DFT results

DFT (PBEsol) run on LaAu2ZnPb (P4/nmm) finished: formation energy = -0.5 eV atom⁻¹
r2SCAN+rVV10 run on Cs₂CoF₅ (cesium cobalt fluoride) (P4/mmm) finished: formation energy = -2.7 eV atom⁻¹
r2SCAN+rVV10 run on Mo2FePt9 (P4/mmm) (remark: doubtful: it includes the strain energy of another functional's geometry) finished: formation energy = -0.2 eV atom⁻¹
WC run on TaMoN₂ (tantalum molybdenum nitride) (Pmma) (remark: doubtful: it includes the strain energy of another functional's geometry) finished: formation energy = -1.1 eV atom⁻¹
DFT (PBEsol) run on CuBiTe₃ (copper bismuth telluride) (Cmc2₁) finished: formation energy = -0.1 eV atom⁻¹
hybrid DFT (HSE06) run on UAsS (I4/mmm) (remark: doubtful) finished: formation energy = -1.6 eV atom⁻¹
DFT (r2SCAN) run on Ba₂IrAu intermetallic (R3m) (remark: doubtful) finished: formation energy = -0.4 eV atom⁻¹
DFT (LDA) run on Pd₄In intermetallic (Imma) (remark: doubtful: it includes the strain energy of another functional's geometry) finished: formation energy = -0.3 eV atom⁻¹